First-principles data

compound, space group, system, functional, remark, CBM effective mass [mₑ]
AlB6N7, "R3, rhombohedral", -, r2SCAN meta-GGA, -, 0.80
C8H18N4O6, "P21/c, monoclinic", P = 0.5 GPa, N12, -, 4.96
Ga4AlP5, R3m, "+2.4% biaxial strain in the (0001) plane, other dimensions held", r2SCAN meta-GGA, -, 0.20
BaHOI, P63mc, -, HSE06 hybrid DFT, -, 0.35
C3NH5Cl, -, ultrathin sheet, SCAN, -, 6.49
Sc2GeSe4, "P-1, triclinic", -, DFT (PBEsol), doubtful: the gap is so narrow that the bands may be inverted, 0.53
Sn6H16O4P2, "P-1, triclinic", "(100) biaxial strain, ε = -0.75%", r2SCAN+D3(BJ), -, 0.54
C8H8N18O8, "P-1, triclinic", "(001) biaxial strain, ε = +1%", rVV10, doubtful, 7.72